Relaxed structures from a DFT study of Pt on Au's site at the 1/2⟨110⟩ 60° dislocation in Au (Fm-3m)

They can include metastable forms and reference structures, such as a clean host or a free molecule. Learned potentials proposed many of the starting structures, and made any amorphous part.

The defect in the dipole's cell (Au629Pt), relaxed in PBEsol with the first 432 atoms held:
630
Lattice="43.9403 0 -0.7218 1.2405 28.2963 0.7132 0 0 8.6613" pbc="T T T"
Au 30.898 0.944 -0.379
Au 25.762 1.048 -0.359
Au 36.045 0.956 -0.277
Au 20.598 1.246 -0.286
Au 27.482 3.318 -0.309
Au 32.586 3.256 -0.284
Au 22.343 3.484 -0.265
Au 37.706 3.279 -0.156
Au 24.117 5.735 -0.234
Au 41.219 1.049 -0.068
Au 42.842 3.41 -0.025
Au 21.354 15.452 0.074
Au 19.93 20.302 0.224
Au 3.418 10.666 0.269
Au 21.758 22.606 0.272
Au 23.527 24.86 0.304
Au 30.442 26.945 0.264
Au 35.608 26.94 0.29
Au 25.272 27.098 0.326
Au 1.867 8.208 0.388
Au 1.799 15.387 0.369
Au 20.11 27.293 0.397
Au 40.818 26.998 0.543
Au 42.774 22.468 0.58
Au 0.494 5.775 0.713
Au 44.384 24.811 0.692
Au 2.457 1.239 0.805
Au 4.097 3.591 0.917
Au 33.466 0.942 1.093
Au 28.332 0.979 1.065
Au 23.183 1.144 1.118
Au 7.662 1.351 1.085
Au 30.035 3.273 1.136
Au 18.012 1.334 1.193
Au 12.848 1.4 1.218
Au 35.143 3.259 1.212
Au 24.919 3.391 1.15
Au 19.751 3.582 1.217
Au 26.666 5.664 1.198
Au 21.545 5.822 1.233
Au 5.761 5.899 1.224
Au 43.357 8.107 1.224
Au 38.634 0.983 1.28
Au 9.334 3.659 1.262
Au 14.542 3.7 1.284
Au 16.305 5.97 1.303
Au 23.492 8.119 1.263
Au 18.646 8.322 1.307
Au 43.805 1.14 1.448
Au 40.27 3.332 1.357
Au 41.872 5.698 1.374
Au 11.007 5.981 1.366
Au 9.122 8.33 1.445
Au 13.89 8.419 1.369
Au 20.42 10.669 1.357
Au 15.572 10.831 1.417
Au 22.11 13.006 1.426
Au 10.721 10.801 1.496
Au 12.356 13.234 1.533
Au 17.24 13.196 1.471
Au 18.917 15.545 1.533
Au 4.005 22.616 1.545
Au 2.067 27.171 1.468
Au 5.866 10.718 1.619
Au 7.485 13.149 1.627
Au 9.132 15.587 1.625
Au 14.023 15.634 1.564
Au 20.619 17.889 1.6
Au 10.79 18.008 1.618
Au 15.715 18.008 1.606
Au 7.477 20.34 1.625
Au 12.456 20.394 1.639
Au 9.081 22.722 1.625
Au 5.604 24.982 1.56
Au 7.237 27.334 1.633
Au 4.296 8.295 1.67
Au 4.246 15.476 1.737
Au 5.88 17.917 1.686
Au 2.531 20.204 1.712
Au 22.399 20.224 1.661
Au 17.445 20.357 1.665
Au 24.326 22.521 1.693
Au 14.144 22.739 1.703
Au 19.211 22.674 1.725
Au 26.117 24.762 1.71
Au 10.732 25.063 1.705
Au 33.023 26.926 1.703
Au 27.858 27.006 1.732
Au 0.971 10.565 1.813
Au 2.598 13.026 1.765
Au 0.98 17.745 1.847
Au 20.953 24.951 1.775
Au 15.841 25.058 1.786
Au 38.207 26.967 1.826
Au 22.688 27.201 1.808
Au 12.407 27.382 1.825
Au 17.54 27.356 1.858
Au 41.772 24.726 1.986
Au 43.414 27.073 2.108
Au 1.488 3.501 2.22
Au 3.093 5.848 2.314
Au 5.052 1.319 2.366
Au 30.898 0.944 2.508
Au 25.762 1.048 2.528
Au 36.045 0.956 2.61
Au 20.598 1.246 2.601
Au 10.262 1.38 2.627
Au 27.482 3.318 2.578
Au 32.586 3.256 2.603
Au 22.343 3.484 2.622
Au 6.723 3.623 2.591
Au 44.024 20.101 2.555
Au 15.429 1.388 2.66
Au 37.706 3.279 2.731
Au 11.938 3.695 2.737
Au 17.148 3.66 2.698
Au 24.117 5.735 2.653
Au 18.942 5.908 2.709
Au 21.054 8.219 2.725
Au 41.219 1.049 2.819
Au 8.383 5.939 2.796
Au 13.651 5.997 2.784
Au 11.514 8.386 2.846
Au 16.263 8.397 2.781
Au 22.843 10.556 2.78
Au 17.998 10.77 2.828
Au 42.842 3.41 2.863
Au 13.146 10.839 2.897
Au 19.678 13.114 2.891
Au 14.798 13.238 2.943
Au 1.439 22.538 2.922
Au 3.031 24.902 2.941
Au 6.713 8.3 2.967
Au 8.297 10.752 2.992
Au 9.92 13.196 3.019
Au 21.354 15.452 2.961
Au 11.576 15.624 3.033
Au 16.472 15.608 2.99
Au 18.173 17.963 3.049
Au 6.548 22.679 3.028
Au 4.653 27.264 2.984
Au 5.044 13.1 3.134
Au 6.69 15.538 3.118
Au 8.333 17.971 3.086
Au 13.252 18.023 3.052
Au 4.998 20.283 3.091
Au 19.93 20.302 3.111
Au 9.963 20.378 3.069
Au 14.952 20.387 3.098
Au 11.613 22.74 3.112
Au 8.168 25.039 3.072
Au 3.418 10.666 3.156
Au 3.428 17.845 3.199
Au 21.758 22.606 3.159
Au 16.676 22.719 3.165
Au 23.527 24.86 3.191
Au 18.393 25.019 3.232
Au 13.289 25.069 3.204
Au 30.442 26.945 3.151
Au 35.608 26.94 3.177
Au 25.272 27.098 3.213
Au 9.827 27.364 3.191
Au 1.867 8.208 3.275
Au 1.799 15.387 3.256
Au 20.11 27.293 3.284
Au 14.975 27.384 3.3
Au 40.818 26.998 3.43
Au 42.774 22.468 3.467
Au 0.494 5.775 3.6
Au 44.384 24.811 3.579
Au 2.457 1.239 3.692
Au 4.097 3.591 3.804
Au 33.466 0.942 3.98
Au 28.332 0.979 3.952
Au 23.183 1.144 4.005
Au 7.662 1.351 3.972
Au 30.035 3.273 4.023
Au 24.919 3.391 4.037
Au 18.012 1.334 4.08
Au 12.848 1.4 4.105
Au 35.143 3.259 4.099
Au 19.751 3.582 4.104
Au 9.334 3.659 4.149
Au 26.666 5.664 4.085
Au 21.545 5.822 4.12
Au 5.761 5.899 4.111
Au 43.357 8.107 4.111
Au 38.634 0.983 4.167
Au 40.27 3.332 4.244
Au 14.542 3.7 4.171
Au 16.305 5.97 4.191
Au 23.492 8.119 4.15
Au 18.646 8.322 4.194
Au 20.42 10.669 4.245
Au 43.805 1.14 4.335
Au 41.872 5.698 4.261
Au 11.007 5.981 4.253
Au 9.122 8.33 4.332
Au 13.89 8.419 4.257
Au 15.572 10.831 4.304
Au 22.11 13.006 4.313
Au 10.721 10.801 4.383
Au 12.356 13.234 4.42
Au 17.24 13.196 4.358
Au 18.917 15.545 4.42
Au 4.005 22.616 4.433
Au 5.604 24.982 4.447
Au 2.067 27.171 4.355
Au 5.866 10.718 4.506
Au 7.485 13.149 4.514
Au 9.132 15.587 4.512
Au 14.023 15.634 4.451
Au 20.619 17.889 4.487
Au 10.79 18.008 4.505
Au 15.715 18.008 4.493
Au 22.399 20.224 4.548
Au 7.477 20.34 4.512
Au 12.456 20.394 4.526
Au 9.081 22.722 4.512
Au 7.237 27.334 4.52
Au 4.296 8.295 4.557
Au 4.246 15.476 4.624
Au 5.88 17.917 4.573
Au 2.531 20.204 4.599
Au 17.445 20.357 4.552
Au 24.326 22.521 4.58
Au 14.144 22.739 4.59
Au 19.211 22.674 4.612
Au 26.117 24.762 4.597
Au 10.732 25.063 4.592
Au 33.023 26.926 4.59
Au 27.858 27.006 4.62
Au 0.971 10.565 4.7
Au 2.598 13.026 4.652
Au 0.98 17.745 4.734
Au 20.953 24.951 4.662
Au 15.841 25.058 4.673
Au 38.207 26.968 4.713
Au 22.688 27.201 4.695
Au 12.407 27.382 4.712
Au 17.54 27.356 4.746
Au 41.772 24.726 4.873
Au 43.414 27.073 4.996
Au 1.488 3.501 5.107
Au 3.093 5.848 5.201
Au 5.052 1.319 5.253
Au 30.898 0.944 5.395
Au 25.762 1.048 5.415
Au 44.024 20.101 5.442
Au 36.045 0.956 5.497
Au 20.598 1.246 5.488
Au 10.262 1.38 5.514
Au 15.429 1.388 5.547
Au 27.482 3.318 5.465
Au 32.586 3.256 5.49
Au 22.343 3.484 5.51
Au 6.723 3.623 5.478
Au 24.117 5.735 5.54
Au 37.706 3.279 5.618
Au 11.938 3.695 5.624
Au 17.148 3.66 5.586
Au 18.942 5.908 5.596
Au 21.054 8.219 5.612
Au 41.219 1.049 5.706
Au 8.383 5.94 5.683
Au 13.651 5.997 5.671
Au 11.514 8.386 5.733
Au 16.263 8.397 5.668
Au 22.843 10.556 5.667
Au 17.998 10.77 5.715
Au 42.842 3.41 5.75
Au 13.145 10.839 5.784
Au 19.678 13.114 5.778
Au 14.798 13.238 5.83
Au 21.354 15.452 5.848
Au 1.439 22.538 5.809
Au 3.031 24.902 5.828
Au 6.713 8.3 5.855
Au 8.297 10.752 5.879
Au 9.92 13.196 5.906
Au 11.576 15.624 5.92
Au 16.472 15.608 5.877
Au 13.252 18.023 5.939
Au 18.173 17.963 5.936
Au 6.548 22.679 5.916
Au 4.653 27.264 5.871
Au 3.418 10.666 6.043
Au 5.044 13.1 6.021
Au 6.69 15.538 6.005
Au 8.333 17.971 5.973
Au 4.998 20.283 5.978
Au 19.93 20.302 5.998
Au 9.963 20.378 5.956
Au 14.952 20.387 5.985
Au 21.758 22.606 6.046
Au 11.613 22.74 5.999
Au 8.168 25.039 5.959
Au 30.442 26.945 6.038
Au 1.799 15.387 6.143
Au 3.428 17.845 6.086
Au 16.676 22.719 6.052
Au 23.527 24.86 6.078
Au 18.393 25.019 6.119
Au 13.289 25.069 6.091
Au 35.608 26.94 6.064
Au 25.272 27.098 6.1
Au 9.827 27.364 6.078
Au 1.867 8.208 6.162
Au 20.11 27.293 6.171
Au 14.975 27.384 6.187
Au 40.818 26.998 6.317
Au 42.774 22.468 6.354
Au 0.494 5.775 6.487
Au 44.384 24.811 6.466
Au 2.457 1.239 6.579
Au 4.097 3.591 6.692
Au 28.332 0.979 6.839
Au 33.466 0.942 6.867
Au 23.183 1.144 6.893
Au 7.662 1.351 6.859
Au 30.035 3.273 6.91
Au 24.919 3.391 6.925
Au 18.012 1.334 6.968
Au 12.848 1.4 6.992
Au 35.143 3.259 6.987
Au 19.751 3.582 6.991
Au 9.334 3.659 7.037
Au 26.666 5.664 6.973
Au 21.545 5.822 7.007
Au 5.761 5.899 6.998
Au 23.492 8.119 7.038
Au 43.357 8.107 6.999
Au 38.634 0.983 7.053
Au 40.27 3.332 7.131
Au 14.542 3.7 7.058
Au 41.872 5.698 7.149
Au 11.007 5.981 7.14
Au 16.305 5.97 7.078
Au 18.646 8.322 7.081
Au 13.89 8.419 7.144
Au 20.42 10.669 7.131
Au 43.805 1.14 7.223
Au 9.122 8.33 7.219
Au 15.572 10.831 7.191
Au 22.11 13.006 7.2
Au 17.24 13.196 7.245
Au 2.067 27.171 7.242
Au 10.721 10.801 7.27
Au 12.356 13.234 7.307
Au 18.917 15.545 7.307
Au 14.023 15.634 7.338
Au 4.005 22.616 7.32
Au 5.604 24.982 7.334
Au 4.296 8.295 7.444
Au 5.866 10.718 7.393
Au 7.485 13.149 7.402
Au 9.132 15.587 7.399
Au 20.619 17.889 7.374
Au 10.79 18.008 7.392
Au 15.715 18.008 7.38
Au 22.399 20.224 7.435
Au 7.477 20.34 7.399
Au 12.456 20.394 7.413
Au 17.445 20.357 7.439
Au 9.081 22.722 7.399
Au 7.237 27.334 7.407
Au 2.598 13.026 7.539
Au 4.246 15.476 7.511
Au 5.88 17.917 7.461
Au 2.531 20.204 7.486
Au 24.326 22.521 7.468
Au 14.144 22.739 7.477
Au 19.211 22.674 7.499
Au 26.117 24.762 7.485
Au 20.953 24.951 7.549
Au 10.732 25.063 7.479
Au 33.023 26.926 7.478
Au 27.858 27.006 7.507
Au 0.971 10.565 7.586
Au 0.98 17.745 7.621
Au 15.841 25.058 7.56
Au 38.207 26.967 7.601
Au 22.688 27.201 7.582
Au 12.407 27.382 7.599
Au 17.54 27.356 7.633
Au 41.772 24.726 7.76
Au 43.414 27.073 7.883
Au 1.488 3.502 7.994
Au 5.052 1.319 8.14
Au 3.093 5.848 8.088
Au 44.024 20.101 8.33
Au 10.262 1.38 8.401
Au 15.429 1.388 8.434
Au 6.723 3.623 8.365
Au 11.938 3.695 8.511
Au 17.148 3.66 8.472
Au 18.942 5.908 8.483
Au 21.054 8.219 8.499
Au 8.383 5.939 8.569
Au 13.651 5.997 8.558
Au 11.514 8.386 8.62
Au 16.263 8.397 8.555
Au 22.843 10.556 8.554
Au 17.998 10.77 8.602
Au 6.713 8.3 8.741
Au 13.146 10.839 8.671
Au 19.678 13.114 8.665
Au 14.798 13.238 8.717
Au 1.439 22.538 8.695
Au 3.031 24.902 8.715
Au 8.297 10.752 8.766
Au 9.92 13.196 8.793
Au 11.576 15.624 8.807
Au 16.472 15.608 8.764
Au 13.252 18.023 8.826
Au 18.173 17.963 8.823
Au 9.963 20.378 8.843
Au 6.548 22.679 8.802
Au 8.168 25.039 8.846
Au 4.653 27.264 8.757
Au 5.044 13.1 8.908
Au 6.69 15.538 8.892
Au 8.333 17.971 8.86
Au 4.998 20.283 8.865
Au 14.952 20.387 8.872
Au 11.613 22.74 8.886
Au 16.676 22.719 8.939
Au 3.428 17.845 8.973
Au 18.393 25.019 9.006
Au 13.289 25.069 8.977
Au 9.827 27.364 8.965
Au 14.975 27.384 9.074
Au 42.463 10.468 -0.262
Au 44.092 12.924 -0.319
Au 29.203 5.615 -0.243
Au 34.266 5.585 -0.191
Au 30.933 7.945 -0.176
Au 25.958 8.037 -0.188
Au 40.888 8.032 -0.16
Au 37.558 10.347 -0.152
Au 39.202 12.779 -0.18
Au 40.842 15.216 -0.196
Au 42.471 17.647 -0.216
Au 39.33 5.637 -0.107
Au 35.921 7.948 -0.143
Au 32.638 10.312 -0.124
Au 27.721 10.376 -0.125
Au 29.424 12.729 -0.063
Au 34.312 12.722 -0.107
Au 35.958 15.12 -0.089
Au 37.592 17.564 -0.057
Au 24.542 12.895 -0.035
Au 31.112 15.091 -0.024
Au 26.222 15.231 0.035
Au 32.756 17.462 0.022
Au 39.18 20.023 -0.029
Au 27.9 17.572 0.1
Au 23.054 17.79 0.145
Au 29.64 19.938 0.146
Au 34.387 19.927 0.082
Au 32.208 22.324 0.143
Au 37.482 22.378 0.122
Au 24.842 20.126 0.201
Au 26.924 22.433 0.218
Au 33.928 24.626 0.185
Au 28.719 24.678 0.229
Au 39.145 24.695 0.318
Au 31.735 5.59 1.218
Au 40.011 10.399 1.249
Au 41.646 12.839 1.2
Au 43.291 15.287 1.173
Au 36.797 5.6 1.297
Au 33.429 7.935 1.286
Au 28.44 7.978 1.257
Au 38.407 7.979 1.304
Au 30.174 10.323 1.32
Au 35.096 10.329 1.308
Au 25.275 10.454 1.324
Au 36.756 12.736 1.309
Au 38.396 15.169 1.309
Au 40.023 17.6 1.318
Au 41.595 20.023 1.276
Au 31.867 12.69 1.37
Au 26.979 12.797 1.393
Au 33.537 15.088 1.39
Au 35.176 17.521 1.439
Au 28.668 15.141 1.451
Au 23.788 15.341 1.5
Au 30.329 17.499 1.509
Au 36.775 19.989 1.487
Au 25.479 17.676 1.568
Au 32.016 19.891 1.554
Au 27.255 20.021 1.62
Au 34.855 22.339 1.56
Au 29.555 22.363 1.624
Au 31.327 24.627 1.641
Au 40.107 22.42 1.68
Au 36.533 24.659 1.656
Au 29.203 5.614 2.645
Au 42.463 10.468 2.625
Au 44.092 12.924 2.568
Au 34.267 5.585 2.696
Au 30.933 7.942 2.712
Au 25.957 8.038 2.699
Au 35.919 7.953 2.744
Au 40.888 8.032 2.727
Au 37.554 10.351 2.734
Au 39.199 12.782 2.706
Au 40.839 15.216 2.692
Au 42.47 17.647 2.67
Au 39.329 5.638 2.78
Au 32.638 10.303 2.764
Au 27.718 10.376 2.764
Au 29.42 12.727 2.825
Au 34.312 12.705 2.789
Au 35.965 15.126 2.806
Au 37.598 17.567 2.831
Au 24.543 12.894 2.852
Au 31.103 15.088 2.873
Au 26.226 15.229 2.921
Au 32.754 17.478 2.919
Au 39.181 20.023 2.858
Au 27.905 17.57 2.985
Au 23.054 17.79 3.031
Au 29.644 19.938 3.034
Au 34.387 19.932 2.969
Au 32.205 22.319 3.03
Au 37.484 22.379 3.011
Au 24.842 20.126 3.087
Au 26.924 22.434 3.105
Au 33.927 24.625 3.072
Au 28.72 24.678 3.116
Au 39.145 24.696 3.205
Au 31.736 5.589 4.105
Au 28.441 7.978 4.145
Au 40.01 10.399 4.134
Au 41.645 12.839 4.086
Au 43.29 15.286 4.059
Au 36.797 5.6 4.182
Au 33.429 7.935 4.174
Au 38.407 7.98 4.19
Au 30.175 10.324 4.207
Au 35.096 10.329 4.205
Au 25.275 10.454 4.212
Au 36.755 12.736 4.199
Au 38.394 15.169 4.204
Au 40.024 17.6 4.207
Au 41.596 20.023 4.164
Au 31.867 12.69 4.252
Au 26.979 12.798 4.282
Au 28.666 15.142 4.346
Au 33.535 15.09 4.297
Au 35.177 17.52 4.321
Au 23.789 15.341 4.385
Au 30.329 17.498 4.4
Au 32.017 19.89 4.448
Au 36.776 19.989 4.375
Au 34.855 22.338 4.447
Au 25.479 17.676 4.454
Au 27.255 20.022 4.505
Au 29.555 22.364 4.512
Au 31.327 24.627 4.528
Au 36.533 24.658 4.543
Au 40.107 22.42 4.566
Au 29.204 5.615 5.532
Au 42.462 10.468 5.512
Au 44.092 12.924 5.454
Au 34.266 5.585 5.583
Au 30.934 7.945 5.6
Au 35.92 7.947 5.631
Au 25.958 8.037 5.587
Au 40.888 8.032 5.614
Au 37.557 10.348 5.62
Au 39.201 12.779 5.592
Au 40.842 15.216 5.578
Au 42.471 17.647 5.558
Au 39.33 5.637 5.667
Au 32.639 10.311 5.653
Au 27.722 10.377 5.651
Au 29.425 12.731 5.712
Au 34.311 12.723 5.686
Au 24.542 12.894 5.739
Au 35.955 15.122 5.702
Au 37.593 17.565 5.719
Au 39.18 20.022 5.746
Au 31.112 15.095 5.77
Au 26.221 15.231 5.809
Au 32.755 17.463 5.814
Au 27.9 17.573 5.871
Au 23.053 17.79 5.918
Au 29.641 19.94 5.919
Au 34.387 19.923 5.858
Au 32.208 22.325 5.917
Au 37.482 22.377 5.901
Au 24.843 20.125 5.974
Au 26.923 22.433 5.992
Au 33.929 24.626 5.959
Au 28.719 24.678 6.004
Au 39.144 24.695 6.092
Au 43.291 15.285 6.946
Au 31.736 5.59 6.992
Au 28.443 7.982 7.032
Au 40.011 10.398 7.023
Au 41.645 12.839 6.973
Au 36.797 5.598 7.07
Au 33.429 7.936 7.061
Au 38.408 7.978 7.077
Au 30.182 10.336 7.095
Au 35.099 10.323 7.086
Au 25.276 10.455 7.099
Au 31.879 12.716 7.142
Au 36.764 12.727 7.084
Au 38.399 15.166 7.086
Au 40.023 17.6 7.094
Au 41.595 20.023 7.05
Au 26.98 12.798 7.168
Au 28.66 15.145 7.229
Pt 33.536 15.089 7.175
Au 35.165 17.494 7.211
Au 23.787 15.341 7.273
Au 30.32 17.506 7.286
Au 25.478 17.676 7.342
Au 32.013 19.897 7.332
Au 36.771 19.976 7.261
Au 34.853 22.336 7.333
Au 27.254 20.021 7.393
Au 29.555 22.364 7.399
Au 31.326 24.628 7.416
Au 36.532 24.658 7.43
Au 40.108 22.419 7.453
